- TaNiGe (P63mc): MS-B86bl formation energy -0.4 eV/atom
- BaPt2Li4 (I4/mmm, no. 139): r²SCAN formation energy -0.4 eV/atom
- Cu2AlGaS4 (I-4, no. 82): r²SCAN formation energy -0.9 eV/atom
- W6PtAl (Pm-3, no. 200): r2SCAN+SOC formation energy 0.0 eV/atom
- SnGe5Si2 (Cmm2): rVV10 formation energy 0.1 eV/atom
- La4SnP (P4/mmm, no. 123): HSE (remark: doubtful: it includes the strain energy of another functional's geometry) formation energy -0.8 eV/atom
- Ni5PtB6 (Cm, no. 8): HSE formation energy -0.1 eV/atom
- LaPt2Cd2 (I4/mmm): r²SCAN formation energy -0.8 eV/atom
- Ni2CuGa4 (I4/mmm, no. 139): r2SCAN+rVV10 formation energy -0.2 eV/atom
- Y6SnSiC2 (Fm-3m, no. 225): GGA-PBEsol formation energy -0.6 eV/atom
- CdIn4Sb4S (R3m, no. 160): GGA-PBEsol formation energy -0.2 eV/atom
- Sc4Ga3N7 (R3m): r²SCAN formation energy -1.3 eV/atom
- Li2RbPSeS3 (Cm, no. 8): r²SCAN formation energy -1.1 eV/atom
- Ba2Li3Ge (R-3m): PET-MAD-S 1.6 (machine-learned potential) (remark: doubtful: it relaxed to a cell whose proportions differ from the given one's by over 8%) formation energy -0.2 eV/atom
- K2InTlI6 (R3): PET-OMat-S (machine-learned potential) formation energy -1.0 eV/atom
- In2GaAs2Sb (P-3m1): HSE (remark: doubtful: it includes the strain energy of another functional's geometry) formation energy 0.0 eV/atom